With r²SCAN+rVV10, we obtain for the (20-1) surface of La3Mg7Sn4 (space group C2/m) a surface energy of 0.97 J m-2.